Calculated properties

crystal & system & theory & remark & vacuum level difference between the polar faces (positive minus negative) [eV] \\
\hline
a free-standing (011) film of 8 cation layers cut from polar orthorhombic (Pca21) HfO2 & polar axis c, at -3% biaxial strain, with 1 × (OH⁻ added on the positive face and H⁺ added on the negative face) per 35 Å² cell & LDA on r2SCAN+rVV10 geometries & not checked against measurements; it may have no barrier to the lower form; sensitive to the arrangement of H; only metastable & 0.50 \\